- RhLuGe (space group #62), r2SCAN cell and atomic positions, with c > a > b: LAK ballistic conductance per area (across the (111) plane) 0.333 ×10¹⁵ S/m²
- rock-salt ScSb (space group Fm-3m), r2SCAN structure: HSE06 (remark: without dispersion, so weakly bound layers or chains may lie too far apart) ballistic conductance per area (across the (001) plane) 0.129 ×10¹⁵ S/m², ballistic conductance per area (across the (110) plane) 0.132 ×10¹⁵ S/m², ballistic conductance per area (across the (111) plane) 0.135 ×10¹⁵ S/m²
- LuPtSi (space group Pnma), r2SCAN structure, axes b < a < c: r2SCAN ballistic conductance per area (across the (111) plane) 0.511 ×10¹⁵ S/m²
- Zr5Sn4 (space group P63/mcm), r2SCAN structure: r²SCAN + spin-orbit coupling ballistic conductance per area (across the (0001) plane) 0.395 ×10¹⁵ S/m², ballistic conductance per area (across the (10-10) plane) 0.242 ×10¹⁵ S/m², ballistic conductance per area (across the (11-20) plane) 0.245 ×10¹⁵ S/m², ballistic conductance per area (across the (10-11) plane) 0.361 ×10¹⁵ S/m²
- Sn₂Al₂Ba₃ (space group #71), crystal structure from r²SCAN, cell edges a, b, c in order of increasing length: r²SCAN + spin-orbit coupling ballistic conductance per area (across the (111) plane) 0.185 ×10¹⁵ S/m²
- Cu₄Zr₃Si₄ (space group #71), crystal structure from r²SCAN, cell edges a, b, c in order of increasing length: LAK ballistic conductance per area (across the (111) plane) 0.392 ×10¹⁵ S/m²
- TlSc₃B (space group #221), cell and coordinates from the r²SCAN meta-GGA: r²SCAN + spin-orbit coupling ballistic conductance per area (across the (001) plane) 0.388 ×10¹⁵ S/m², ballistic conductance per area (across the (110) plane) 0.368 ×10¹⁵ S/m², ballistic conductance per area (across the (111) plane) 0.369 ×10¹⁵ S/m²
- Ni₃Hf (space group #166), cell and coordinates from the r²SCAN meta-GGA: HSE06 ballistic conductance per area (across the (0001) plane) 0.300 ×10¹⁵ S/m², ballistic conductance per area (across the (10-10) plane) 0.178 ×10¹⁵ S/m², ballistic conductance per area (across the (11-20) plane) 0.173 ×10¹⁵ S/m², ballistic conductance per area (across the (10-11) plane) 0.186 ×10¹⁵ S/m²
- NbTe₄ (space group #124), cell and coordinates from the r²SCAN meta-GGA: r2SCAN (remark: without dispersion, so weakly bound layers or chains may lie too far apart) ballistic conductance per area (across the (001) plane) 0.251 ×10¹⁵ S/m², ballistic conductance per area (across the (100) plane) 0.115 ×10¹⁵ S/m², ballistic conductance per area (across the (110) plane) 0.116 ×10¹⁵ S/m², ballistic conductance per area (across the (101) plane) 0.204 ×10¹⁵ S/m², ballistic conductance per area (across the (111) plane) 0.179 ×10¹⁵ S/m²
- AlCu₃ (space group #59), a < b setting: RPBE (remark: not checked against measurements) ballistic conductance per area (across the (001) plane) 0.929 ×10¹⁵ S/m², ballistic conductance per area (across the (100) plane) 1.01 ×10¹⁵ S/m², ballistic conductance per area (across the (010) plane) 0.948 ×10¹⁵ S/m², ballistic conductance per area (across the (110) plane) 0.983 ×10¹⁵ S/m², ballistic conductance per area (across the (101) plane) 0.997 ×10¹⁵ S/m², ballistic conductance per area (across the (011) plane) 0.961 ×10¹⁵ S/m²
- SrZn5 (space group P6/mmm), r2SCAN structure: PBEsol ballistic conductance per area (across the (0001) plane) 0.613 ×10¹⁵ S/m², ballistic conductance per area (across the (10-10) plane) 0.549 ×10¹⁵ S/m², ballistic conductance per area (across the (11-20) plane) 0.575 ×10¹⁵ S/m², ballistic conductance per area (across the (10-11) plane) 0.659 ×10¹⁵ S/m²
- CrB-type VB (space group Cmcm): PBEsol (remark: not checked against measurements) ballistic conductance per area (across the (001) plane) 0.636 ×10¹⁵ S/m², ballistic conductance per area (across the (100) plane) 0.500 ×10¹⁵ S/m², ballistic conductance per area (across the (010) plane) 0.633 ×10¹⁵ S/m², ballistic conductance per area (across the (110) plane) 0.519 ×10¹⁵ S/m², ballistic conductance per area (across the (101) plane) 0.560 ×10¹⁵ S/m², ballistic conductance per area (across the (011) plane) 0.637 ×10¹⁵ S/m²
- PtLi (space group #187): PBEsol (remark: not checked against measurements) ballistic conductance per area (across the (0001) plane) 0.274 ×10¹⁵ S/m², ballistic conductance per area (across the (10-10) plane) 0.890 ×10¹⁵ S/m², ballistic conductance per area (across the (11-20) plane) 0.944 ×10¹⁵ S/m², ballistic conductance per area (across the (10-11) plane) 0.803 ×10¹⁵ S/m², ballistic conductance per area (mean over all planes) 0.773 ×10¹⁵ S/m²
- RuTaSi (space group #46), after r2SCAN structural relaxation, unit cell with c < a < b: r2SCAN ballistic conductance per area (across the (111) plane) 0.311 ×10¹⁵ S/m²
- Y₃Ge₄ (space group #63), crystal structure from r²SCAN, cell edges a, b, c in order of increasing length: PBEsol ballistic conductance per area (across the (001) plane) 0.280 ×10¹⁵ S/m², ballistic conductance per area (across the (100) plane) 0.301 ×10¹⁵ S/m², ballistic conductance per area (across the (010) plane) 0.234 ×10¹⁵ S/m², ballistic conductance per area (across the (110) plane) 0.293 ×10¹⁵ S/m², ballistic conductance per area (across the (101) plane) 0.298 ×10¹⁵ S/m², ballistic conductance per area (across the (011) plane) 0.239 ×10¹⁵ S/m²
- Ga₄NiLu (space group #63), after r2SCAN structural relaxation, unit cell with a < c < b: LAK ballistic conductance per area (across the (111) plane) 0.553 ×10¹⁵ S/m²